Computed values

Within DFT-PBEsol, ordered Sn0.2Ge0.8 (Imma) (remark: without LO-TO splitting) is found to have a highest-frequency Γ mode without LO–TO splitting of 266 1/cm.